r2SCAN + spin-orbit coupling run on Ga2MgTe4 [I-4] finished: intrinsic electrical conductivity in the a direction divided by the relaxation time at 900 K = 0.00061 ×10¹⁸ per Ω m s, undoped electrical conductivity over relaxation time along the c axis at 900 K = 0.00060 ×10¹⁸ per Ω m s
r²SCAN run on La3BO3S3 [P-1] finished: specific isochoric heat capacity cv at T = 298 K = 0.351 J g⁻¹ K⁻¹
r²SCAN run on Zn3P2S8 [P-4n2] finished: pressure coefficient dω/dp of the highest optical phonon = 5.0 cm-1/GPa, mode Grüneisen parameter γ of the highest optical phonon = 0.32, γ_min for phonon modes with ω ≥ 50 cm-1 = -0.2, K = 40 GPa
r2SCAN+rVV10 run on Ca4Se3S [P2/c], at 600 K finished: 50% thermal conductivity accumulation frequency = 61 1/cm, 90% thermal conductivity accumulation frequency = 121 1/cm
PBEsol + spin-orbit coupling run on Ca3AuIn3Ge2 [P-62m] finished: Drude plasma energy = 2.9 eV, Fermi velocity vF (rms) = 0.62 ×10⁶ m/s, Fermi-level density of states g(EF) summed over spin = 0.19 per eV per atom, electron-phonon coupling strength = 0.17, transport electron-phonon coupling constant = 0.17, phonon energy ħω where cumulative λtr(ω) reaches λtr/2 = 13 meV
r2SCAN + spin-orbit coupling run on ReCs3O5 [Cmcm], free carriers (electrons) finished: thermoelectric power (TEP) at 600 K with doping of 1e+18 per cubic centimetre = -714 uV/K, thermoelectric power (TEP) at 600 K with doping of 1e+19 per cubic centimetre = -516 uV/K, thermoelectric power (TEP) at 600 K with doping of 1e+20 per cubic centimetre = -318 uV/K, thermoelectric power (TEP) at 600 K with doping of 1e+21 per cubic centimetre = -124 uV/K
r²SCAN run on SnB4S7 [Pmn21] finished: barrier height for polarisation switching, upper bound = 168 meV atom⁻¹, potential-well depth of the polar phase (upper limit) = 78.4 meV atom⁻¹, excess energy of the non-polar reference phase over the polar crystal = 78.4 meV atom⁻¹
r²SCAN run on AgCd2GaS4 [Pmn21] finished: ε(0) = 9.0